Computed values

* intermetallic Ba₄SrPt [Cmcm, orthorhombic]: DFT-r2SCAN (remark: elastically unstable) elastic stiffness C44 -5.9 GPa, elastic stiffness C55 7.7 GPa, elastic stiffness C66 10.4 GPa
* FrCoO₂ (francium cobalt oxide) [Cmcm, orthorhombic]: r2SCAN+U largest sphere-integrated spin magnetic moment 1.72 μB
* NiScGaO₄ (nickel scandium gallium oxide) [Imma, orthorhombic]: r2SCAN+U E_form -2.53 eV per atom
* intermetallic LaNiCuIn₅ [Imm2, orthorhombic]: DFT-r2SCAN small-sphere absorption in water over the 400–700 nm range 12 μm²/μm³, small-sphere absorption in water over the 700–1350 nm range 3.8 μm²/μm³
* intermetallic ScZn₄Ga [P6/mmm, hexagonal]: DFT-r2SCAN E_form -0.23 eV per atom
* intermetallic Y₄Mg₃Ru₂ [P2/m, monoclinic]: DFT-r2SCAN average Bader charge of Y 1.28 e, average Bader charge of Mg 0.13 e, average Bader charge of Ru -2.75 e
* AuGaO₂ (gold gallium oxide) [P6₃/mmc, hexagonal]: r2SCAN shifted to the HSE06 gap computed E_onset − E_g 1.74 eV, direct optical absorption onset E_onset at 10 μm⁻¹ 3.08 eV, α_direct at λ = 589 nm 0.00 per μm, maximum theoretical PV efficiency for a 0.5-micrometer-thick absorber (direct absorption only) 2.0 %
* C₃₀H₂₈CuN₈O₆S₂ [P-1, triclinic]: r2SCAN+rVV10 spontaneous magnetization 0.015 T